HSE06 gives the (100) orthorhombic cuprous oxide surface (Cmcm) (11.0 Å thick film) a calculated smallest direct gap of 2.292 eV. In the lab, bulk Cu2O (Pn-3m) shows a band gap of 2.0 eV (bulk).
HSEsol predicts that the (100) orthorhombic MgCdZn<sub>3</sub>Te<sub>5</sub> surface (Imm2) (8.8 Å thick film) has a calculated smallest direct gap of 2.532 eV.
r²SCAN gives the (100) orthorhombic HPN<sub>2</sub> surface (P2<sub>1</sub>2<sub>1</sub>2<sub>1</sub>) (9.3 Å thick film) a calculated smallest direct gap of 2.682 eV.
HISS predicts that the (10-10) hexagonal In<sub>2</sub>AlAs<sub>3</sub> surface (P6<sub>3</sub>mc) (3.6 Å thick film) has a calculated smallest direct gap of 2.575 eV.
HSE06 gives the (010) monoclinic MgCd<sub>3</sub>S<sub>2</sub>Te<sub>2</sub> surface (Cm) (10.9 Å thick film) a calculated smallest direct gap of 2.534 eV.
r²SCAN gives the (10-10) rhombohedral Cs<sub>5</sub>CuBi<sub>2</sub> surface (R-3m) (5.6 Å thick film) (remark: doubtful: the gap is so narrow that the bands may be crossed or inverted) a calculated smallest direct gap of 0.084 eV.
HISS gives the (010) surface of SrSbO2Cl (P21/m) (12.5 Å film) a calculated smallest direct gap of 4.825 eV.
EV93 gives the (101) surface of Cu2ZnBr4 (I-42m) (10.0 Å film) a calculated smallest direct gap of 1.902 eV.